Bi2MnInO6 in P1, #1 by r2SCAN+U → average spin moment ms per Mn site including the moments it induces 4 Bohr magnetons
CaAg2In2 in C2/m, #12 by r2SCAN meta-GGA → hyperbolic spectral bandwidth Δ(ħω) 0.00 eV, average interband contribution to Im(ε) in the 800–2500 nm range 28